lanthanum tantalate in P-4m2 by AM05 -> conduction-band effective mass 0.83 m0
ScInGa$_{2}$O$_{6}$ in R3 by GGA-PBE -> conduction-band effective mass 0.29 m0
CdInAlO$_{4}$ in R3m, +2% strain applied along the [0001] axis by GGA-PBE (remark: doubtful: the differences between the cells may be largely numerical noise or rounding) -> conduction-band effective mass 0.20 m0
zirconium silicate in P2$_{1}$/m by GGA-PBEsol (remark: doubtful) -> conduction-band effective mass 1.12 m0
WMoS$_{3}$Se in P3m1 by GFN1-xTB (tight binding) -> conduction-band effective mass 0.87 m0
magnesium zirconate in Cm by GGA-PBE (remark: doubtful) -> conduction-band effective mass 1.46 m0
Al$_{4}$Ga$_{3}$As$_{7}$ in R3m, shear strain of +0.75% between the [1-100] and [0001] directions by GGA-PBE -> conduction-band effective mass 0.06 m0
ordered Si$_{0.5}$Ge$_{2.5}$N$_{4}$ in Pm, shear strain of +2.25% between the [010] and [001] directions by GLLB-SC -> conduction-band effective mass 0.29 m0
Sc4InN5 in C2/m, -1.5% uniaxial strain along [010] by GGA-PBEsol -> conduction-band effective mass 0.39 m0
SbFeO$_{3}$ in P4mm by PBE+rVV10L+U (remark: not the ground state) -> conduction-band effective mass 0.34 m0
W3MoS2Se6 in P3m1 by LDA -> conduction-band effective mass 0.67 m0
TaIrO$_{4}$ in P2$_{1}$/c, at 20 GPa by r2SCAN+D3(BJ)-ATM -> conduction-band effective mass 0.84 m0
TiSiC2 in P63mc by GLLB-SC -> conduction-band effective mass 0.47 m0
scandium tantalate in I-4m2 by GGA-PBEsol -> conduction-band effective mass 0.47 m0
SnGe$_{3}$Se$_{2}$S$_{2}$ in Pm, (001) in-plane biaxial strain of -1.5% by PW91 -> conduction-band effective mass 0.21 m0
ScGa$_{2}$B$_{3}$N$_{6}$ in Cm by GGA-PBEsol (remark: doubtful) -> conduction-band effective mass 0.82 m0
In$_{3}$ScAl$_{2}$N$_{6}$ in Cm by GGA-PBE -> conduction-band effective mass 0.18 m0
MoW3S8 in Imm2, +1.6% biaxial strain in the (001) plane by GFN1-xTB (tight binding) -> conduction-band effective mass 0.78 m0
B-tantalum pentoxide, at 2 GPa by GGA-PBEsol -> conduction-band effective mass 1.63 m0
Mo2S3Se, sheet, +1% biaxial strain in its plane by GGA-PBE -> conduction-band effective mass 0.46 m0
phosgenite-type Pb$_{2}$CO$_{3}$Br$_{2}$, at 5 GPa by GGA-PBEsol -> conduction-band effective mass 0.51 m0
BaPbTi$_{2}$O$_{6}$ in Fm-3m by GGA-PBEsol (remark: doubtful) -> conduction-band effective mass 0.61 m0
ordered Sn$_{0.25}$Si$_{0.75}$O$_{2}$ in Cmmm, +2% (001) biaxial strain, out-of-plane dimension fixed by GGA-PBE -> conduction-band effective mass 0.31 m0
CdZnW$_{2}$O$_{8}$ in P2, +3% (100) biaxial strain, out-of-plane dimension fixed by GGA-PBEsol -> conduction-band effective mass 1.75 m0